First-principles data

Within DFT (LDA), Ba1 Bi1 Cl1 O2 [Cmcm, #63] (-2% biaxial strain in the (001) plane) is found to have a hole conductivity effective mass (directional harmonic mean) of 2.269 m_e, a strain energy E_s of 5.313 meV atom⁻¹ and a mean in-plane stress σ_∥ (positive = tensile) of -2.174 GPa.